First-principles data

Calculations on LaAsS (Pnma) with r²SCAN+rVV10 yield a density of 5.68 g/cm^3, a ΔE vs. competing phases of -103 meV per atom and an E_coh of 5.39 eV/atom.